Crystal  Case  Method  Remark  Initial-state O 1s binding energy relative to the average for oxygen in the defect-free film [eV]  Initial-state O 1s core-level binding energy shift relative to the same atom in the defect-free structure [eV]
amorphous InGaZnO4  O atom (bonded to 2 In, 1 Ga and 1 Zn; 2.80 Å from the defect) at an O vacancy holding one H (charge +1; as H on metal; the missing O was bonded to 3 In and 1 Zn; nearest metals Zn at 1.8 Å, In at 2.1 Å, In at 2.4 Å, In at 2.5 Å and Ga at 3.6 Å)  r²SCAN  not checked against measurements; a learned potential made the glass; without the cell's charged background, about 0.2 eV higher per unit of positive charge; with the core hole its sign may differ  0.08  0.40
amorphous In-Ga-Zn oxide (In:Ga:Zn = 1:3:2)  O atom (bonded to 1 In, 2 Ga and 1 Zn; 3.14 Å from the defect) at an O vacancy (charge 0; the missing O was bonded to 1 In, 1 Ga and 1 Zn; nearest metals Zn at 1.5 Å, Ga at 1.6 Å, In at 2.5 Å, Ga at 3.1 Å and Ga at 3.1 Å)  r²SCAN  not checked against measurements; a learned potential made the glass; with the core hole its sign may differ  0.22  0.13
In-Ga-O in the amorphous phase (In:Ga at. ratio 3:1)  O atom (bonded to 4 In; 3.80 Å from the defect) at interstitial H (charge +1; as a hydroxyl; nearest metals In at 2.7 Å, In at 2.8 Å, In at 2.8 Å, Ga at 3.0 Å and In at 3.2 Å)  r²SCAN  not checked against measurements; a learned potential made the glass; includes a lasting rearrangement of the glass; without the cell's charged background, about 0.2 eV higher per unit of positive charge; with the core hole its sign may differ  -0.06  -0.04
amorphous In-Ga-Zn-O (In:Ga:Zn = 1:1:2)  O atom (bonded to 1 In and 3 Zn; 2.71 Å from the defect) at interstitial H (charge -1; as H on metal; nearest metals Zn at 1.7 Å, In at 2.1 Å, Zn at 2.3 Å, Ga at 2.6 Å and In at 3.2 Å)  r²SCAN  not checked against measurements; a learned potential made the glass; usually not the lowest form at this charge; without the cell's charged background, about 0.2 eV higher per unit of positive charge; with the core hole its sign may differ  -0.76  -0.40
amorphous In-Ga-Zn-O (In:Ga:Zn = 3:1:1)  O atom (bonded to 2 In and 1 Ga; 3.87 Å from the defect) at an O vacancy holding one H (charge +1; as H on metal; the missing O was bonded to 2 In and 2 Zn; nearest metals Zn at 1.8 Å, In at 2.2 Å, Zn at 2.6 Å, In at 3.1 Å and Ga at 3.1 Å)  r²SCAN  not checked against measurements; a learned potential made the glass; without the cell's charged background, about 0.2 eV higher per unit of positive charge; with the core hole its sign may differ  0.05  0.25
amorphous In-Ga-Zn-O (In:Ga:Zn = 3:1:2)  O atom (bonded to 4 In; 2.55 Å from the defect) at an O vacancy (charge +2; the missing O was bonded to 2 In and 1 Ga; nearest metals In at 2.2 Å, In at 2.5 Å, Ga at 3.0 Å, Ga at 3.1 Å and In at 3.3 Å)  r²SCAN  not checked against measurements; a learned potential made the glass; includes a lasting rearrangement of the glass; without the cell's charged background, about 0.2 eV higher per unit of positive charge; with the core hole its sign may differ  -0.15  -0.14
amorphous In-Ga-Zn oxide (In:Ga:Zn = 10:1:1)  O atom (bonded to 4 In; 3.28 Å from the defect) at interstitial H (charge +1; as a hydroxyl; nearest metals In at 2.5 Å, In at 2.7 Å, Ga at 2.7 Å, In at 2.8 Å and In at 2.9 Å)  r²SCAN  not checked against measurements; a learned potential made the glass; includes a lasting rearrangement of the glass; without the cell's charged background, about 0.2 eV higher per unit of positive charge; with the core hole its sign may differ  0.16  0.10
amorphous In-Ga-Zn-O (In:Ga:Zn = 4:1:1)  O atom (bonded to 4 In; 3.85 Å from the defect) at interstitial H (charge -1; as a hydroxyl; nearest metals In at 2.4 Å, Zn at 2.6 Å, In at 2.8 Å, In at 2.8 Å and In at 3.1 Å)  r²SCAN  not checked against measurements; a learned potential made the glass; metals trap two of the electrons, and in HSE06 such forms are almost never as stable as charge +1; includes a lasting rearrangement of the glass; without the cell's charged background, about 0.2 eV higher per unit of positive charge; with the core hole its sign may differ  0.11  0.03
In-Ga-O in the amorphous phase (In:Ga at. ratio 1:2)  O atom (bonded to 2 In and 1 Ga; 2.84 Å from the defect) at an O vacancy (charge +2; the missing O was bonded to 2 In and 1 Ga; nearest metals Ga at 2.1 Å, In at 2.4 Å, In at 2.7 Å, Ga at 3.0 Å and Ga at 3.4 Å)  r²SCAN  not checked against measurements; a learned potential made the glass; without the cell's charged background, about 0.2 eV higher per unit of positive charge; with the core hole its sign may differ  0.55  0.44
amorphous In-Ga-Zn-O (In:Ga:Zn = 1:2:1)  O atom (bonded to 2 Ga and 1 Zn; 3.36 Å from the defect) at an O vacancy holding one H (charge +1; as H on metal; the missing O was bonded to 1 Ga and 3 Zn; nearest metals Zn at 1.7 Å, Zn at 1.9 Å, Zn at 2.1 Å, Ga at 2.7 Å and In at 3.5 Å)  r²SCAN  not checked against measurements; a learned potential made the glass; without the cell's charged background, about 0.2 eV higher per unit of positive charge; with the core hole its sign may differ  0.27  -0.09
In-Zn-O in the amorphous phase (In:Zn at. ratio 1:3)  O atom (bonded to 2 In and 2 Zn; 3.46 Å from the defect) at interstitial H (charge -1; as a hydroxyl; nearest metals Zn at 2.0 Å, Zn at 2.2 Å, Zn at 2.6 Å, In at 2.6 Å and Zn at 2.7 Å)  r²SCAN  not checked against measurements; a learned potential made the glass; it may ionize in a larger cell; metals trap two of the electrons, and in HSE06 such forms are almost never as stable as charge +1; without the cell's charged background, about 0.2 eV higher per unit of positive charge; with the core hole its sign may differ  -0.03  -0.17
amorphous In-Ga-Zn-O (In:Ga:Zn = 4:2:3)  O atom (bonded to 2 In and 1 Ga; 3.92 Å from the defect) at interstitial H (charge +1; as a hydroxyl; nearest metals Zn at 2.4 Å, In at 2.5 Å, Zn at 2.5 Å, In at 2.6 Å and In at 2.6 Å)  r²SCAN  not checked against measurements; a learned potential made the glass; without the cell's charged background, about 0.2 eV higher per unit of positive charge; with the core hole its sign may differ  0.09  0.08
amorphous Ga2O3  O atom (bonded to 3 Ga; 3.02 Å from the defect) at an O vacancy holding two H (charge +2; as one H on metal and a hydroxyl; the missing O was bonded to 3 Ga; nearest metals Ga at 1.8 Å, Ga at 1.8 Å, Ga at 2.6 Å, Ga at 3.1 Å and Ga at 3.5 Å)  r²SCAN  not checked against measurements; a learned potential made the glass; without the cell's charged background, about 0.2 eV higher per unit of positive charge; with the core hole its sign may differ  0.32  0.18
amorphous In-Ga-Zn-O (In:Ga:Zn = 2:2:1)  O atom (of a hydroxyl; neighbours Ga at 1.87 Å (which has 4 O), In at 2.21 Å (5 O); H at 0.978 Å; 0.98 Å from the defect) at interstitial H (charge -1; as a hydroxyl; nearest metals Ga at 2.5 Å, In at 2.7 Å, Ga at 3.2 Å, In at 3.2 Å and Ga at 3.5 Å)  r²SCAN  not checked against measurements; a learned potential made the glass; it may ionize in a larger cell; metals trap two of the electrons, and in HSE06 such forms are almost never as stable as charge +1; includes a lasting rearrangement of the glass; without the cell's charged background, about 0.2 eV higher per unit of positive charge; with the core hole its sign may differ  0.82  0.54
amorphous In-Ga-Zn oxide (In:Ga:Zn = 2:1:1)  O atom (neighbours Ga at 1.86 Å (which has 4 O), Ga at 1.92 Å (4 O), In at 2.12 Å (6 O), In at 2.62 Å (6 O); 2.42 Å from the defect) at interstitial H (charge -1; as H on metal; nearest metals Ga at 1.9 Å, In at 2.0 Å, Zn at 2.5 Å, In at 3.0 Å and In at 3.1 Å)  r²SCAN  not checked against measurements; a learned potential made the glass; usually not the lowest form at this charge; without the cell's charged background, about 0.2 eV higher per unit of positive charge; with the core hole its sign may differ  0.18  -0.57
Ga-Zn-O in the amorphous phase (Ga:Zn at. ratio 1:1)  O atom (bonded to 2 Ga and 1 Zn; 3.51 Å from the defect) at an O vacancy holding two H (charge +2; as one H on metal and a hydroxyl; the missing O was bonded to 2 Ga and 1 Zn; nearest metals Ga at 1.7 Å, Ga at 2.1 Å, Zn at 2.2 Å, Zn at 3.3 Å and Zn at 3.5 Å)  r²SCAN  not checked against measurements; a learned potential made the glass; without the cell's charged background, about 0.2 eV higher per unit of positive charge; with the core hole its sign may differ  -0.63  -0.36